{"compound": "Lu3In5", "space_group": "Cmmm", "system": "on the lattice of Sc3In5", "method": "MACE-MPA-0 (machine-learned potential)", "bulk modulus K [GPa]": 77}
{"compound": "Sc3Co2Zn", "space_group": "P4/mmm", "method": "DFT-PBEsol", "bulk modulus K [GPa]": 105}
{"compound": "monoclinic CoCu6 intermetallic", "space_group": "C2/m, monoclinic", "method": "EAM (force field)", "bulk modulus K [GPa]": 133}
{"compound": "cubic CoIn intermetallic", "space_group": "Pm-3m, cubic", "method": "DFT-HSE06", "remark": "doubtful", "bulk modulus K [GPa]": 51}
{"compound": "rhombohedral CaCdPH", "space_group": "R-3m, rhombohedral", "method": "DFT-r2SCAN", "bulk modulus K [GPa]": 56}
{"compound": "rhombohedral Cs2K2ZnBi2 intermetallic", "space_group": "R-3m, rhombohedral", "method": "DFT-r2SCAN", "bulk modulus K [GPa]": 11}
{"compound": "trigonal Sc3Sb2Te", "space_group": "P-3m1, trigonal", "method": "MACE-MPA-0 (machine-learned potential)", "bulk modulus K [GPa]": 62}
{"compound": "hexagonal In3CuAl3Ge2 (indium copper aluminum germanide)", "space_group": "P-62m, hexagonal", "method": "DFT-r2SCAN", "bulk modulus K [GPa]": 69}
{"compound": "tetragonal MgPd4Au4 intermetallic", "space_group": "I4/mmm, tetragonal", "method": "PET-OMat-S (machine-learned potential)", "bulk modulus K [GPa]": 137}
{"compound": "CeIr3B", "space_group": "Pm-3m", "method": "DFT-PBEsol", "bulk modulus K [GPa]": 241}
{"compound": "cubic RbKZnTe (rubidium potassium zinc telluride)", "space_group": "F-43m, cubic", "method": "optB88-vdW", "bulk modulus K [GPa]": 15}
{"compound": "Sr2Ca2Sb2Se", "space_group": "I4/mmm", "method": "MACE-MPA-0 (machine-learned potential)", "bulk modulus K [GPa]": 32}
{"compound": "CuGaSTe", "space_group": "Cc", "method": "DFT-PBEsol", "bulk modulus K [GPa]": 69}
{"compound": "trigonal Ni2SnBi intermetallic", "space_group": "P3m1, trigonal", "method": "SevenNet-l3i5 (machine-learned potential)", "bulk modulus K [GPa]": 100}
{"compound": "FePtPd14", "space_group": "Amm2", "method": "PET-OMat-S (machine-learned potential)", "bulk modulus K [GPa]": 149}
{"compound": "CdHgZn2Te4", "space_group": "Pm", "method": "Stillinger-Weber (force field)", "bulk modulus K [GPa]": 48}